Computed values

Q: What does r2SCAN give for a Ca atom occupying an Al lattice site (Ca_Al) in cubic indium aluminum arsenide (InAl3As4) in P-43m (alloy with an ordered atomic arrangement)?
A: The number of unpaired spins in charge state 0 is 1 and the number of unpaired spins in charge state -1 is 0.0.

Q: What does r2SCAN give for a W atom occupying a Zn lattice site (W_Zn) in tetragonal zinc tin oxide (Zn2SnO4) in P4122 (Wyckoff 4a site, 6-fold coordinated by O, mean neighbour distance 2.13 Å) (remark: a lower state may be missing; the spin is unsure)?
A: The number of unpaired spins in charge state +4 is 0.0, the number of unpaired spins in charge state +3 is 1, the number of unpaired spins in charge state +2 is 2, the m_loc(W), q = +3, PAW-sphere projection is 0.83 μB and the m_loc(W), q = +2, PAW-sphere projection is 1.67 μB.

Task: estimate the r2SCAN result for an Ag atom occupying a Zr lattice site (Ag_Zr) in hafnium zirconium oxide (HfZrO4) in Cmmm (remark: the spin is unsure).
Answer: number of unpaired spins in charge state +1 0.0, number of unpaired spins in charge state 0 1, number of unpaired spins in charge state -1 2, number of unpaired spins in charge state -2 1, number of unpaired spins in charge state -3 0.0 and m_loc(Ag), q = 0, PAW-sphere projection 0.36 μB